Computed values

r2SCAN meta-GGA gives Ba2SrMoO6 (P21/c) a mean Bader basin volume V_Bader of Ba of 23.7 Å^3, a mean Bader basin volume V_Bader of Sr of 15.5 Å^3, a mean Bader basin volume V_Bader of Mo of 8.4 Å^3 and a mean Bader basin volume V_Bader of O of 14.4 Å^3.
r2SCAN meta-GGA gives IrSbSe (No. 14) a mean Bader basin volume V_Bader of Ir of 20.3 Å^3, a mean Bader basin volume V_Bader of Sb of 20.9 Å^3 and a mean Bader basin volume V_Bader of Se of 21.4 Å^3.